Computed values

## bare bixbyite In2O3(111), surface In atom (bonded to 5 O, and to O of the adsorbate; 0.9 Å below the adsorbate-free surface's top heavy atom) beside intact adsorbed iPrOH, coverage 0.56 per nm²
HSE06 ΔSCF on r²SCAN+rVV10 geometries results
core-level In 3d5/2 binding-energy shift (relative to the substrate's own line): -0.07 eV